{"compound": "unsupported 2-cation-layer (001) slab cleaved from ferroelectric o-HfO2 (Pca21)", "system": "polar axis ∥ c, 1 × (F⁻ added at the P+ face, O → F at the P− face)/26 Å², faces defined by as-cut P", "method": "r2SCAN on r2SCAN+rVV10 geometries", "remark": "not checked against measurements; the film left that phase as it relaxed, and what it became depends on the search; rough, as the bare film leaves this phase", "E(modified film + released H2O) − E(bare film + consumed HF), per pair of charges added to the faces [eV]": -1.709}